DFT results

When an isolated slab with 16 metal-atom layers built from bulk P42/nmc HfO2 in the (112) orientation (hkl relative to a 3.6 Å × 3.6 Å × 5.2 Å cell, unpassivated, symmetry enforced) is calculated with PBEsol on r²SCAN+rVV10 geometries (remark: not checked against measurements; keeps its phase only while its symmetry is held), the surface energy γ (mean of both faces) is 1.7 J/m², the E − E(bulk monoclinic P21/c) is 377.1 meV per cation and the magnitude of the vacuum-level offset between the two faces is 0.00 eV.